AgNaCl2 (space group R-3m); PET-OMat-S (machine-learned potential); min. optical phonon freq. at Γ (imag. as negative) 69.10 1/cm